Computed values

Task: estimate the G0W0@ωB97X-D3(BJ)//ωB97X-D3(BJ) result for gaseous AlMe(SiMe3) (name: methyl(trimethylsilyl)aluminium) (remark: not checked against measurements).
Answer: binding energy of occupied level 13 (counted from the highest, with levels of like energy grouped) 22.8 eV

Task: estimate the G0W0@ωB97X-D3(BJ)//ωB97X-D3(BJ) result for gaseous PH2(hmds) (name: (bis(trimethylsilyl)amino)phosphine).
Answer: binding energy of occupied level 13 (counted from the highest, with levels of like energy grouped) 15.3 eV, binding energy of occupied level 14 (counted from the highest, with levels of like energy grouped) 16.6 eV and binding energy of occupied level 15 (counted from the highest, with levels of like energy grouped) 19.5 eV

Q: What does G0W0@ωB97X-D3(BJ)//ωB97X-D3(BJ) give for gaseous IrCp(CNMe) (name: (cyclopentadienyl)(methyl isocyanide)iridium) (remark: not checked against measurements; a ground state's spin is unsure)?
A: The binding energy of occupied level 13 (counted from the highest, with levels of like energy grouped) is 13.7 eV, the binding energy of occupied level 14 (counted from the highest, with levels of like energy grouped) is 13.9 eV, the binding energy of occupied level 15 (counted from the highest, with levels of like energy grouped) is 15.0 eV, the binding energy of occupied level 16 (counted from the highest, with levels of like energy grouped) is 16.1 eV, the binding energy of occupied level 17 (counted from the highest, with levels of like energy grouped) is 17.5 eV and the binding energy of occupied level 18 (counted from the highest, with levels of like energy grouped) is 17.8 eV.

Q: What does G0W0@ωB97X-D3(BJ)//ωB97X-D3(BJ) give for gaseous Pt(CO)3(CNMe) (name: tricarbonyl(methyl isocyanide)platinum) (remark: not checked against measurements)?
A: The binding energy of occupied level 13 (counted from the highest, with levels of like energy grouped) is 30.4 eV and the binding energy of occupied level 14 (counted from the highest, with levels of like energy grouped) is 34.5 eV.

Task: estimate the G0W0@ωB97X-D3(BJ)//ωB97X-D3(BJ) result for gaseous InCl(OiPr) (name: chloro(isopropoxo)indium) (remark: not checked against measurements).
Answer: binding energy of occupied level 13 (counted from the highest, with levels of like energy grouped) 15.6 eV, binding energy of occupied level 14 (counted from the highest, with levels of like energy grouped) 16.2 eV, binding energy of occupied level 15 (counted from the highest, with levels of like energy grouped) 19.3 eV, binding energy of occupied level 16 (counted from the highest, with levels of like energy grouped) 22.7 eV, binding energy of occupied level 17 (counted from the highest, with levels of like energy grouped) 23.7 eV and binding energy of occupied level 18 (counted from the highest, with levels of like energy grouped) 24.3 eV

Task: estimate the G0W0@ωB97X-D3(BJ)//ωB97X-D3(BJ) result for gaseous IrS3 (name: iridium trisulfide) (remark: not checked against measurements; spin-contaminated).
Answer: binding energy of occupied level 13 (counted from the highest, with levels of like energy grouped) 21.4 eV, binding energy of occupied level 14 (counted from the highest, with levels of like energy grouped) 21.8 eV and binding energy of occupied level 15 (counted from the highest, with levels of like energy grouped) 22.6 eV

Q: What does G0W0@ωB97X-D3(BJ)//ωB97X-D3(BJ) give for gaseous WSF3 (name: trifluorosulfidotungsten) (remark: not checked against measurements)?
A: The binding energy of occupied level 13 (counted from the highest, with levels of like energy grouped) is 36.9 eV.

Q: What does G0W0@ωB97X-D3(BJ)//ωB97X-D3(BJ) give for gaseous Al(O2CH)2 (name: bis(formato)aluminium) (remark: not checked against measurements)?
A: The binding energy of occupied level 13 (counted from the highest, with levels of like energy grouped) is 21.6 eV, the binding energy of occupied level 14 (counted from the highest, with levels of like energy grouped) is 31.3 eV and the binding energy of occupied level 15 (counted from the highest, with levels of like energy grouped) is 34.7 eV.

Task: estimate the G0W0@ωB97X-D3(BJ)//ωB97X-D3(BJ) result for gaseous (SiCl3)2O (name: hexachlorodisiloxane) (remark: not checked against measurements).
Answer: binding energy of occupied level 13 (counted from the highest, with levels of like energy grouped) 20.1 eV, binding energy of occupied level 14 (counted from the highest, with levels of like energy grouped) 25.9 eV, binding energy of occupied level 15 (counted from the highest, with levels of like energy grouped) 26.7 eV, binding energy of occupied level 16 (counted from the highest, with levels of like energy grouped) 26.9 eV and binding energy of occupied level 17 (counted from the highest, with levels of like energy grouped) 32.4 eV

Task: estimate the G0W0@ωB97X-D3(BJ)//ωB97X-D3(BJ) result for gaseous BH(tBu)2 (name: bis(tert-butyl)borane) (remark: not checked against measurements).
Answer: binding energy of occupied level 13 (counted from the highest, with levels of like energy grouped) 22.2 eV and binding energy of occupied level 14 (counted from the highest, with levels of like energy grouped) 25.2 eV

Task: estimate the G0W0@ωB97X-D3(BJ)//ωB97X-D3(BJ) result for gaseous SiF3(OSiMe3) (name: trifluoro(trimethylsiloxy)silane).
Answer: binding energy of occupied level 13 (counted from the highest, with levels of like energy grouped) 16.8 eV, binding energy of occupied level 14 (counted from the highest, with levels of like energy grouped) 18.3 eV and binding energy of occupied level 15 (counted from the highest, with levels of like energy grouped) 18.6 eV

Task: estimate the G0W0@ωB97X-D3(BJ)//ωB97X-D3(BJ) result for gaseous MoO2(NH2)(iPr-amd) (name: amido(N,N'-diisopropylacetamidinato)dioxomolybdenum) (remark: not checked against measurements).
Answer: binding energy of occupied level 13 (counted from the highest, with levels of like energy grouped) 12.9 eV, binding energy of occupied level 14 (counted from the highest, with levels of like energy grouped) 13.5 eV, binding energy of occupied level 15 (counted from the highest, with levels of like energy grouped) 13.6 eV, binding energy of occupied level 16 (counted from the highest, with levels of like energy grouped) 13.6 eV, binding energy of occupied level 17 (counted from the highest, with levels of like energy grouped) 13.7 eV and binding energy of occupied level 18 (counted from the highest, with levels of like energy grouped) 14.4 eV

Task: estimate the G0W0@ωB97X-D3(BJ)//ωB97X-D3(BJ) result for gaseous YH(OiPr)2 (name: hydridodiisopropoxoyttrium) (remark: not checked against measurements).
Answer: binding energy of occupied level 13 (counted from the highest, with levels of like energy grouped) 29.2 eV and binding energy of occupied level 14 (counted from the highest, with levels of like energy grouped) 32.6 eV